DFT results

We ran r2SCAN on Ni3Bi2Se2 (R-3m) and found that its R at λ = 450 nm is 57 %, its R at λ = 550 nm is 59 %, its R at λ = 633 nm is 57 % and its R at λ = 650 nm is 57 %.

We ran r2SCAN on C6 Fe1 Fr2 Mn1 N6 (Fm-3m) and found that its ΔEf is -0.27 eV/atom.

When C9H3Cl3O3 (P212121) is calculated with r²SCAN+rVV10, the average Bader charge of C is 0.42 e, the average Bader charge of H is 0.14 e, the average Bader charge of O is -1.16 e and the average Bader charge of Cl is -0.22 e.

We ran r²SCAN with spin–orbit coupling on YVO3 (yttrium vanadium oxide) (Imma) and found that its m_orb(V) for M ∥ a is -0.034 μB and its orbital moment per V atom (M ∥ c) is -0.031 μB.

We ran r²SCAN shifted to the HSE06 gap on Nb2Co2GaBi intermetallic (I-42d) and found that its calculated onset energy in excess of the band gap Eg is 0.33 eV, its direct absorption onset at α = 10 μm⁻¹ is 1.88 eV, its direct absorption coefficient at 589 nm is 31 per μm and its photovoltaic efficiency limit of a 0.5 μm film from direct optical transitions is 24.3 %.

We ran r²SCAN shifted to the HSE06 gap on Fr2TlGdF6 (francium thallium gadolinium fluoride) (Fm-3m) and found that its long-wavelength index of refraction is 1.61, its ε_inf is 2.59, its RI at 589 nm is 1.63, its reciprocal dispersive power is 50, its direct absorption onset at α = 1 μm⁻¹ is 6.32 eV and its calculated onset energy in excess of the band gap Eg is 0.53 eV.

We ran r2SCAN on NbCr4Al intermetallic (F-43m) and found that its ΔEf is 0.09 eV/atom.

When CsLi3Ca4Br12 (cesium lithium calcium bromide) (Im-3) is calculated with r²SCAN+rVV10 shifted to the HSE06 gap, the direct absorption onset at α = 10 μm⁻¹ is 6.32 eV, the direct absorption coefficient at 589 nm is 0.00 per μm and the photovoltaic efficiency limit of a 0.5 μm film from direct optical transitions is 0.0 %.

When Ta2Nb2Mo3 (R-3m) is calculated with r2SCAN, the average Bader charge of Ta is 0.20 e, the average Bader charge of Nb is 0.38 e and the average Bader charge of Mo is -0.38 e.

We ran HSE06 on Cu1 Fe1 La1 O6 Zn1 (Pc) and found that its calculated minimum direct energy gap is 1.20 eV.

When Tb2Mn3Cu9P7 (terbium manganese copper phosphide) (P-6) is calculated with r2SCAN, the Tb 5d electron count per atom (filled states) is 2.4, the Mn 3d electron count per atom (filled states) is 5.6, the centroid of the occupied Mn 3d PDOS (EF = 0) is -3.56 eV, the Cu 3d electron count per atom (filled states) is 9.7, the centroid of the occupied Cu 3d PDOS (EF = 0) is -3.98 eV and the P 3p electron count per atom (filled states) is 4.3.

When K2LiNpSe4 (potassium lithium neptunium selenide) (P2/m) is calculated with r²SCAN+rVV10, the Np-projected spin moment magnitude from a calculation with spin-orbit coupling is 2.40 μB and the Se-projected spin moment magnitude from a calculation with spin-orbit coupling is 0.11 μB.

We ran r2SCAN on Hf5SnSb2 (I4/mcm) and found that its Sb 5s electron count per atom (filled states) is 1.4, its centroid of the occupied Sb 5s PDOS (EF = 0) is -10.68 eV, its Sb 5p electron count per atom (filled states) is 3.5 and its centroid of the occupied Sb 5p PDOS (EF = 0) is -4.13 eV.

When NaLiCu2I4 (I-42m) is calculated with r²SCAN+rVV10, the ΔE_hull is 78 meV atom⁻¹, the atomisation energy per atom is 2.83 eV/atom, the density is 4.40 g/cm^3 and the ΔHf (incl. SOC) is -0.713 eV/atom.

When Rb3Ag2SrF9 (rubidium silver strontium fluoride) (C2/m) is calculated with r2SCAN, the calculated band gap is 0.31 eV.

We ran r2SCAN on KRaCuF6 (potassium radium copper fluoride) (P312) and found that its ΔEf is -2.78 eV/atom.